Simulation summary

hydroxylated α-cristobalite SiO$_2$(101) (single silanols, 4.9 OH/nm²), C atom (in C2H6AlO; bonded to 3 H and C) of the adsorbed product of the step O-AlEt2* + H2O → O-AlEt(OH)* + C2H6 (earlier: AlEt3 monomer binds at O-H and loses Et as C2H6), coverage 0.61 per nm² by r2SCAN ΔSCF on r2SCAN+rVV10 geometries (remark: its lab check passed, but had no case like this; the product may have lower forms) => core-level C 1s binding energy (from the vacuum level of the adsorbate-free surface, calibrated to one measured line) 289.80 eV
(2×2)-O_hcp/Ru(0001) at θ_O = 0.25, C atom (bonded to 2 H and 2 C; one of 2 alike) of intact adsorbed trimethyl(pyrrolidino)silane, coverage 0.99 per nm² by PBEsol ΔSCF on r2SCAN+rVV10 geometries (remark: its lab check passed, but had no case like this) => core-level C 1s binding energy (from the Fermi level, calibrated to one measured line) 284.59 eV
(OH + H)/Si(100)-(2×1) (one pair per dimer, all OH on one side of the row), C atom (in C6H16HfN2; bonded to 3 H and N; one of 2 alike) of the adsorbed product of the step O-H* + O-Hf(NEtMe)3* → (O)2Hf(NEtMe)2* + HNEtMe (earlier: Hf(NEtMe)4 binds at O-H and loses NEtMe as HNEtMe), coverage 0.85 per nm² by r2SCAN ΔSCF on r2SCAN+rVV10 geometries (remark: its lab check passed, but had no case like this; the product may have lower forms) => core-level C 1s binding energy (from the vacuum level of the adsorbate-free surface, calibrated to one measured line) 290.31 eV
pristine Mo(110), C atom (bonded to 3 H and C; one of 2 alike) of intact adsorbed SiMe3(NEt2), coverage 0.89 per nm² by r2SCAN ΔSCF on r2SCAN+rVV10 geometries (remark: its lab check passed, but had no case like this; the hole is probably overscreened in this small cell; a charge-transfer final state, so the main line may lie higher) => core-level C 1s binding energy (from the Fermi level, calibrated to one measured line) 285.58 eV
pristine α-Al$_2$O$_3$(0001), C atom (bonded to 2 F and C, and to O of the surface) of intact adsorbed hexafluorobutadiene, coverage 0.73 per nm² by HSE06 ΔSCF on r2SCAN+rVV10 geometries (remark: its lab check passed, but had no case like this) => core-level C 1s binding energy (from the vacuum level of the adsorbate-free surface, calibrated to one measured line) 296.94 eV
OH-terminated amorphous InGaZnO$_4$ (6.9 OH nm⁻²), C atom (in C5H8InO3; bonded to O and 2 C; one of 2 alike) of the adsorbed product of the step O-In(acac)2* + H2O → O-In(OH)(acac)* + Hacac (earlier: In(acac)3 binds at O-H and loses acac as Hacac), coverage 0.86 per nm² by PBEsol ΔSCF on r2SCAN+rVV10 geometries (remark: its lab check passed, but had no case like this; one small patch, and a learned potential made the glass; the surface is metastable, as it has a lower form; the product may have lower forms) => core-level C 1s binding energy (from the vacuum level of the adsorbate-free surface, calibrated to one measured line) 291.64 eV
HfO$_2$($\bar{1}$11) (monoclinic, clean surface), C atom (bonded to 2 O, and to O and Hf of the surface) of intact adsorbed CO2, coverage 0.76 per nm² by HSE06 ΔSCF on r2SCAN+rVV10 geometries (remark: its lab check passed, but had no case like this; less sure, as electrons probably drifted into a level that the hole pulls down) => core-level C 1s binding energy (from the vacuum level of the adsorbate-free surface, calibrated to one measured line) 295.11 eV